formula  space group  system  theory  rise of the phonon-limited resistivity with temperature at 300 K in r2SCAN, with any correction for spin-orbit coupling [% per K]
Ta3B2  P4/mbm  -  Ziman's formula (on r2SCAN's electron-phonon coupling, with PBEsol's spin-orbit correction)  0.418
BaPt2SnBi  P21/m  -  Ziman's formula (on r2SCAN's electron-phonon coupling, with PBEsol's spin-orbit correction)  0.341
TlSn2Se3  P-3m1  spin-orbit: if heavy  Ziman's formula (on r2SCAN's electron-phonon coupling, with PBEsol's spin-orbit correction)  0.339
Ag4Au3  Immm  -  Ziman's formula (on r2SCAN's electron-phonon coupling, with PBEsol's spin-orbit correction)  0.344